Simulation summary

Q: What does r2SCAN's bands fitted to HSE06's (with spin-orbit coupling) give for Na₂MgSi [P4/nmm]?
A: The E_CBM − E_VBM of the bands used (HSE06+SOC) is 0.60 eV.

Task: estimate the r2SCAN's bands fitted to HSE06's (with spin-orbit coupling) result for Ag₂ZnSiTe₄ [I4̄] (temperature: 600, bands: hse06, carriers: electrons, doping: 19).
Answer: E_CBM − E_VBM of the bands used (HSE06+SOC) 1.38 eV

Task: estimate the r2SCAN's bands fitted to HSE06's (with spin-orbit coupling) result for InAl2Sb3 [Cc].
Answer: E_CBM − E_VBM of the bands used (HSE06+SOC) 1.39 eV

Q: What does r2SCAN's bands fitted to HSE06's (with spin-orbit coupling) give for MgGa₂GeN₄ [I4̄2m] (temperature: 300, bands: hse06, carriers: holes, doping: 19)?
A: The E_CBM − E_VBM of the bands used (HSE06+SOC) is 3.43 eV.

Task: estimate the r2SCAN's bands fitted to HSE06's (with spin-orbit coupling) result for AgGaAl₂Sb₂Te₂ [P4̄m2] (temperature: 900, bands: hse06, carriers: electrons, doping: 19).
Answer: E_CBM − E_VBM of the bands used (HSE06+SOC) 1.04 eV

Q: What does r2SCAN's bands fitted to HSE06's (with spin-orbit coupling) give for CdSb₂ [Pna2₁]?
A: The E_CBM − E_VBM of the bands used (HSE06+SOC) is 1.17 eV.

Q: What does r2SCAN's bands fitted to HSE06's (with spin-orbit coupling) give for BaSn₇S₈ [Cm] (temperature: 600, bands: hse06, carriers: holes, doping: 19)?
A: The E_CBM − E_VBM of the bands used (HSE06+SOC) is 1.29 eV.

Task: estimate the r2SCAN's bands fitted to HSE06's (with spin-orbit coupling) result for Au₃InO₆ [R3̄m] (temperature: 900, bands: hse06, carriers: electrons, doping: 19).
Answer: E_CBM − E_VBM of the bands used (HSE06+SOC) 3.14 eV

Q: What does r2SCAN's bands fitted to HSE06's (with spin-orbit coupling) give for BiSb₃Te₆ [C2/m]?
A: The E_CBM − E_VBM of the bands used (HSE06+SOC) is 0.13 eV.

Q: What does r2SCAN's bands fitted to HSE06's (with spin-orbit coupling) give for MgCd₂Sb₆ [I4₁22] (temperature: 600, bands: hse06, carriers: holes, doping: 19)?
A: The E_CBM − E_VBM of the bands used (HSE06+SOC) is 0.43 eV.

Q: What does r2SCAN's bands fitted to HSE06's (with spin-orbit coupling) give for PdBr₂ [Pnnm] (temperature: 600, bands: hse06, carriers: electrons, doping: 19)?
A: The E_CBM − E_VBM of the bands used (HSE06+SOC) is 1.91 eV.

Q: What does r2SCAN's bands fitted to HSE06's (with spin-orbit coupling) give for Te₅S [C2] (temperature: 300, bands: hse06, carriers: holes, doping: 19)?
A: The E_CBM − E_VBM of the bands used (HSE06+SOC) is 0.71 eV.

Task: estimate the r2SCAN's bands fitted to HSE06's (with spin-orbit coupling) result for YGeSbTe₄ [Pnma] (temperature: 900, bands: hse06, carriers: holes, doping: 19).
Answer: E_CBM − E_VBM of the bands used (HSE06+SOC) 0.60 eV

Q: What does r2SCAN's bands fitted to HSE06's (with spin-orbit coupling) give for LiHfPdIn [F4̄3m] (temperature: 600, bands: hse06, carriers: holes, doping: 19)?
A: The E_CBM − E_VBM of the bands used (HSE06+SOC) is 0.74 eV.

Task: estimate the r2SCAN's bands fitted to HSE06's (with spin-orbit coupling) result for In₃AsSe₃ [Cm].
Answer: E_CBM − E_VBM of the bands used (HSE06+SOC) 0.91 eV

Q: What does r2SCAN's bands fitted to HSE06's (with spin-orbit coupling) give for BaHfTe₃ [Pnma] (temperature: 600, bands: hse06, carriers: electrons, doping: 19)?
A: The E_CBM − E_VBM of the bands used (HSE06+SOC) is 0.48 eV.